[PET-OMat-S (machine-learned potential)] MoS2Se2W (space group P-6m2), neutral Se self-interstitial, 24-atom supercell, elemental reference states (remark: doubtful: it includes the strain energy of another functional's geometry): ΔE_f = 4.32 eV
[rVV10] NbSe4W (space group P-6m2), neutral vacant Nb site, 24-atom supercell, elemental reference states: ΔE_f = 3.66 eV
[r²SCAN+D3(BJ)] AgCuIn4 (space group I422), neutral vacant Cu site, 24-atom supercell, elemental reference states: ΔE_f = 0.29 eV
[PBEsol] AsCd2I (space group R3m), neutral vacant Cd site (4-fold site), 28-atom supercell, elemental reference states: ΔE_f = 0.82 eV
[PBEsol] MoO6W (space group P4mm), neutral Mo-on-W antisite defect, 32-atom supercell, elemental reference states: ΔE_f = 0.82 eV
[r2SCAN] Ag3Li3Sn2 (space group Pmm2), neutral Sn self-interstitial, (001) biaxial strain ε = -1% (indexed on the ordered crystal's axes), 32 atoms per cell, elemental reference states: ΔE_f = 1.73 eV
[rVV10] Se3TeW2 (space group P-3m1), neutral Te self-interstitial, 36-atom supercell, elemental reference states: ΔE_f = 2.33 eV
[PBEsol] Ga3PAs2 (space group P3m1), neutral As vacancy (site 2 of 2), under +0.5% of biaxial strain in the (0001) plane ({111} on the underlying cubic axes), 24-atom cell, from the pure elements (remark: doubtful: it includes the strain energy of another functional's geometry): ΔE_f = 3.16 eV
[SevenNet-l3i5 (machine-learned potential)] Br3Cl3TiZr (space group P31m), neutral vacant Br site, 24-atom supercell, elemental reference states (remark: doubtful: it includes the strain energy of another functional's geometry): ΔE_f = 2.62 eV
[r2SCAN] BaCuRuAs2 (space group I-4m2), neutral Ru-on-Cu antisite, 25-atom cell, from the pure elements: ΔE_f = -1.01 eV
[r2SCAN] InGa7As8 (space group P1), neutral Ga vacancy (site 3 of 7), 32-atom cell, from the pure elements (remark: doubtful: it includes the strain energy of another functional's geometry): ΔE_f = 3.61 eV
[r2SCAN] NbWSe3Te (space group P3m1), neutral W-on-Se antisite (site 1 of 3), 24-atom cell, from the pure elements (remark: doubtful: it includes the strain energy of another functional's geometry): ΔE_f = 5.53 eV
[PBEsol] As5In6P (space group P1), neutral vacant In site (site 6 of 6), 24-atom supercell, elemental reference states: ΔE_f = 3.40 eV
[r2SCAN] lithium aluminate (space group P41212), neutral O self-interstitial, 32-atom supercell, elemental reference states: ΔE_f = 1.70 eV
[r²SCAN+SOC] AgCsF3 (space group I4/mcm), neutral vacant Cs site, 30-atom supercell, elemental reference states (remark: doubtful: it includes the strain energy of another functional's geometry): ΔE_f = 5.47 eV
[PBEsol] tin carbide (space group P63mc), neutral C self-interstitial, 36-atom supercell, Sn-rich conditions: ΔE_f = 3.33 eV
[PBEsol] Ge3Si2Sn (space group Cm), neutral H interstitial, 36-atom supercell, elemental reference states (remark: doubtful): ΔE_f = 1.36 eV
[r2SCAN] C2Cs2Pt (space group P-3m1), neutral vacant Cs site, 30-atom supercell, elemental reference states: ΔE_f = 1.81 eV
[rSCAN] GST124 (space group R-3m), neutral Ge-on-Sb antisite defect, 28-atom supercell, elemental reference states (remark: doubtful: it includes the strain energy of another functional's geometry): ΔE_f = -0.02 eV
[PBEsol] LiHS (space group Pmc21), neutral H vacancy (site 2 of 2), 24-atom cell, from the pure elements: ΔE_f = 1.70 eV
[PET-MAD-S 1.6 (machine-learned potential)] MoS2Se2Ta (space group P3m1), neutral S-on-Se antisite defect (next to 3 Ta), 24-atom supercell, elemental reference states (remark: doubtful: it includes the strain energy of another functional's geometry): ΔE_f = -0.64 eV
[PET-OMAD-S (machine-learned potential)] CdCu2Se4Si (space group I-4), neutral vacant Cu site (site 2 of 2), 32-atom supercell, elemental reference states: ΔE_f = 0.08 eV
[PBE+D4] Al3As6GaIn2 (space group C2/m), neutral vacant Al site (site 2 of 2), 36-atom supercell, elemental reference states (remark: doubtful: it includes the strain energy of another functional's geometry): ΔE_f = 1.54 eV
[PBE] Se8SnTi3, neutral vacant Se site (next to 3 Ti) in a sheet, 36-atom supercell, elemental reference states (remark: doubtful: it includes the strain energy of another functional's geometry): ΔE_f = 1.38 eV